| Compound | Space group | Case | Method | Remark | Result |
|---|---|---|---|---|---|
| NbTi3O8 | Pmm2 | - | DFT-r2SCAN | doubtful | density of states within about 0.4 eV of the Fermi level 0.316 states/eV per atom |
| Pt3Sc2Si2 | #55 | - | DFT-r2SCAN | - | density of states within about 0.4 eV of the Fermi level 0.208 states/eV per atom |
| CoMnNi2 | #25 | (001) in-plane biaxial strain of -4.5% | LAK | - | density of states within about 0.4 eV of the Fermi level 0.530 states/eV per atom; spin polarisation near the Fermi level -42.89 %; largest spin moment on one atom 3.485 μB |
| CGe2Si2Ta | #156 | (0001) in-plane biaxial strain of -4.5% | DFT-PBE | - | density of states within about 0.4 eV of the Fermi level 0.404 states/eV per atom; energy relative to the unstrained cell 39.23 meV/atom; mean in-plane stress, positive in tension -7.202 GPa |
| CoNiSi4 | Fd-3m | - | DFT-PBE | - | density of states within about 0.4 eV of the Fermi level 0.202 states/eV per atom; energy relative to the R-3m order -0.008 meV/atom |
| L12 triiron aluminide | - | NSP calculation | DFT (LDA) | - | density of states within about 0.4 eV of the Fermi level 2.214 states/eV per atom |
| Mo3ReS8 | P-6m2 | at 6 GPa | GFN1-xTB (tight binding) | doubtful: it relaxed to a cell whose proportions differ from the given one's by over 8% | density of states within about 0.4 eV of the Fermi level 0.224 states/eV per atom |
| Co3RuSi8 | #166 | at 5 gigapascals | DFT-r2SCAN | - | density of states within about 0.4 eV of the Fermi level 0.309 states/eV per atom |
| Nb2O8TiV | #12 | - | WC | - | density of states within about 0.4 eV of the Fermi level 0.467 states/eV per atom; spin polarisation near the Fermi level 52.89 %; largest spin moment on one atom 1.342 μB |
| Hf3Ni2Si3 | #63 | (100) in-plane biaxial strain of +3.6% | DFT-PBE | - | density of states within about 0.4 eV of the Fermi level 0.499 states/eV per atom |
| AlBPSb | #156 | at 4 gigapascals | DFT-r2SCAN | - | density of states within about 0.4 eV of the Fermi level 0.076 states/eV per atom |
| ZrNb5N6 | Cmmm | - | DFT-PBE | - | density of states within about 0.4 eV of the Fermi level 0.459 states/eV per atom |